DFT results

| formula | system | method | remark | result |
|---|---|---|---|---|
| clean (101) face of anatase-phase TiO₂ | etch step *Ti + *OH + HBr(g) → *Ti-Br + H2O(g) (HBr turning OH into H2O; once the site has reacted with 1 HBr), lateral cell size: 1.16 nm² | HSE06-D3(BJ)//r2SCAN+rVV10 | - | calculated gap of the thin slab with its surface states (before the step) 2.87 eV; highest occupied level of the slab (before the step, relative to vacuum) -7.79 eV; lowest unoccupied level of the slab (before the step, relative to vacuum) -4.92 eV; calculated gap of the thin slab with its surface states (at the transition state) 2.88 eV; calculated gap of the thin slab with its surface states (after the step, with any gaseous product gone) 2.71 eV; highest occupied level of the slab (after the step, with any gaseous product gone, relative to vacuum) -7.77 eV |
| gaseous ZrCpH | name: (cyclopentadienyl)hydridozirconium | ωB97M-V//ωB97X-D3(BJ) | not checked against measurements | vertical ionization energy 6.05 eV; adiabatic ionization energy 5.94 eV; vertical electron affinity 0.35 eV |
| non-crystalline HfO₂ with 6.7 surface OH groups per square nanometer | reaction O-[C5H13O2Si]* + MoO2Cl2 → O-MoO2Cl* + [C5H13O2Si]Cl* at a full inhibitor layer of trimethoxy(propyl)silane (bound by Si(nPr)(OMe)3 + H* → SiC5H13O2* + CH4O; 2.5 per nm²), less one molecule per cell,, A = 1.19 nm², P = 10 Pa | transition-state theory on rev-vdW-DF2//r2SCAN+rVV10 | not checked against measurements; one patch of a glass that a learned potential made; with estimated vibrations | log10 of the rate constant of the reaction from the adsorbed state in s⁻¹ (400 °C) 2.1 |
| C₂H₂* on O-precovered Rh(111), 11.9 O nm⁻² | periodic surface cell of 1.01 square nanometres | rev-vdW-DF2 | the layer rearranges into a higher form than its reference, and a lower one may exist | net Bader charge on the adsorbate -0.08 e; work function change on adsorption -0.68 eV; highest harmonic wavenumber of the adsorbate 3067 cm-1 |
| gas-phase dissociation W(SiMe3)F5⁻ → WF5⁻ + SiMe3 | - | ωB97M-V//ωB97X-D3(BJ) | not checked against measurements | dissociation energy at 0 K 2.34 eV |
| the gas-phase dissociative ionization e⁻ + In(NCO) → In⁺ + NCO + 2 e⁻ | - | B2GP-PLYP-D3(BJ)//ωB97X-D3(BJ) | not checked against measurements | thermochemical threshold energy at 0 K 10.06 eV |
| aqueous Si-Sn oxidation by CH3CO3H (SiGeSn cluster model: SiH₃-SnH₃) | 3 additional explicit water molecules, 1 M etchant, single-step oxidation | ωB97M-V/C-PCM//B3LYP-D4 | this method missed its lab check | Gibbs energy barrier at 25 °C (largest rise from the reactants or any minimum reached first) 117.1 kJ/mol; log10 of the Eyring rate per bond in s⁻¹ (25 °C, 1 mol/L of etchant) -7.7 |
| V_O–F complex near the a-SiO₂/a-InGaZnO₄ interface | 0.7 angstroms inside the InGaZnO₄ (amorphous) from interface 2 | DFT-HSE06 | one site in one model | net spin moment (charge state +1) 0.00 μB; length of the F atom's shortest bond, to Si (charge state +1) 1.708 Å; intrinsic atomic orbital (IAO) charge of the F atom (charge state +1) -0.52 e |
| amorphous SiO2 with 4.1 OH per nm² | tricarbonyl(trimethylenemethane)ruthenium adsorbed on a full inhibitor layer of butyl(dimethylamino)dimethylsilane (bound by SiMe2(nBu)(NMe2) + H* → SiC6H15* + C2H7N; 2.1 per nm²), less one molecule per cell,, 1.45 nm² cell | transition-state theory on optB88-vdW//r2SCAN+rVV10 | not checked against measurements; one patch of a glass that a learned potential made; the slab has a lower form; with estimated vibrations | Arrhenius activation energy of molecular desorption (250 °C) 0.76 eV; log10 of the rate constant of molecular desorption in s⁻¹ (150 °C) 8.4; log10 of the rate constant of molecular desorption in s⁻¹ (250 °C) 10.2; log10 of the rate constant of molecular desorption in s⁻¹ (350 °C) 11.4 |
| PH2 adsorbed on Cu(111) | - | rev-vdW-DF2 | - | net Bader charge on the adsorbate -0.14 e; work function change on adsorption (one adsorbate per 0.9 nm²) -0.31 eV; highest harmonic wavenumber of the adsorbate 2324 cm-1 |
| gaseous AlCl(NHMe) | name: chloro(methylamido)aluminium | ωB97X-D3(BJ) | - | Al-Cl distance 2.117 Å; Al-N distance 1.768 Å; Cl-Al-N angle 116 degrees |
| gaseous BMe2F⁺ | doublet, cation of: fluorodimethylborane | ωB97X-D3(BJ) | - | Hirshfeld charge on the B atom 0.40 e; Hirshfeld charge on each methyl ligand 0.31 e; Hirshfeld charge on the F atom -0.02 e; Hirshfeld spin population on the B atom 0.17; Hirshfeld spin population on each methyl ligand 0.38; Hirshfeld spin population on the F atom 0.06 |
| the gas-phase reaction Se(iBu)2 → SeH(iBu) + Me2C=CH2 | - | CCSD(T)//PBE0-D3(BJ) | not checked against measurements | reaction enthalpy at 298 K 76.2 kJ/mol |
| S + Xe system (two neutral atoms in free space) | lowest electronic state found, interaction energy divided by the bare nuclear Coulomb repulsion | scalar-relativistic r2SCAN | not checked against measurements | screening function (3.25 Å apart) -7.96e-07 |
| GaEt3 adsorbed on Ru(0001), with a quarter layer of O in hcp hollows (2×2) | molecular adsorption, coverage 0.99 nm⁻² | vdW-DF2 | not checked against measurements; at best metastable, as a reacted form is lower in r2SCAN+rVV10 | adsorption energy (negative if bound) -1.26 eV |
| gas-phase reaction CrO2Cl2 → CrO2Cl + Cl | - | PBE0-D3(BJ) | - | Cr-Cl distance to the leaving ligand in the reactant 2.103 Å; total Wiberg-Mayer bond order to the leaving ligand 0.87; relaxed force constant of the bond that breaks 286 N/m; Bader charge on the leaving ligand in the reactant -0.41 e; electronic dissociation energy to unrelaxed fragments 312 kJ/mol |